Simulation summary

A neutral vacant Cl site in β-indium monochloride [Cmcm, #63] (cell size N_atoms = 24) was studied in PBE, where its mean outward shift of the defect site's first shell of neighbours equals -0.204 Å and its largest shift of a host atom equals 0.506 Å.
A neutral vacant Ge site in B20 cobalt monogermanide (cell size N_atoms = 32) was studied in PBE, where its mean outward shift of the defect site's first shell of neighbours equals -0.037 Å and its largest shift of a host atom equals 0.152 Å.
Within PBEsol, a neutral vacant Se site in BaNiSe₂ [R3̄m, #166] (cell size N_atoms = 32) is found to have a mean outward shift of the defect site's first shell of neighbours of 0.159 Å and a largest shift of a host atom of 0.393 Å.
A neutral vacant Ge site in A15 triniobium germanide (cell size N_atoms = 32) was studied in PBEsol, where its mean outward shift of the defect site's first shell of neighbours equals 0.021 Å and its largest shift of a host atom equals 0.025 Å.
A neutral vacant Ge site (next to 2 Ge and 2 Sn) in SnSi₂Ge₃ [Imm2, #44] (cell size N_atoms = 30) was studied in PBE, where its mean outward shift of the defect site's first shell of neighbours equals -0.374 Å and its largest shift of a host atom equals 0.504 Å.
Within PBE, a neutral Si-on-C antisite in Ge₄SiC [P3m1, #156] (cell size N_atoms = 24) is found to have a mean outward shift of the defect site's first shell of neighbours of 0.345 Å and a largest shift of a host atom of 0.345 Å.
A neutral Ga-on-Ag antisite in AgGaSn₂O₆ [R3, #146] (cell size N_atoms = 40) was studied in PBE, where its mean outward shift of the defect site's first shell of neighbours equals -0.357 Å and its largest shift of a host atom equals 0.358 Å.
A neutral In-on-Sc antisite in ScInAl2N4 [R3m] (32-atom cell) was studied in PBE, where its mean outward shift of the defect site's first shell of neighbours equals 0.049 Å and its largest shift of a host atom equals 0.059 Å.
A neutral Hf vacancy in BaHfO2S [P4mm] (30-atom cell) was studied in PBEsol, where its mean outward shift of the defect site's first shell of neighbours equals 0.338 Å and its largest shift of a host atom equals 0.370 Å.
Within LDA, a neutral vacant Pt site in NiPtF₆ [R3̄, #148] (cell size N_atoms = 32) is found to have a mean outward shift of the defect site's first shell of neighbours of 0.135 Å and a largest shift of a host atom of 0.205 Å.
A neutral Si-on-Ge antisite in SnGe₂Si₃N₈ [C2, #5] (cell size N_atoms = 28) was studied in PBEsol, where its mean outward shift of the defect site's first shell of neighbours equals -0.090 Å and its largest shift of a host atom equals 0.103 Å.
A neutral vacant Ba site in Ba₂ZrTiO₆ [Fm3̄m, #225] (cell size N_atoms = 30) was studied in PBEsol, where its mean outward shift of the defect site's first shell of neighbours equals 0.064 Å and its largest shift of a host atom equals 0.088 Å.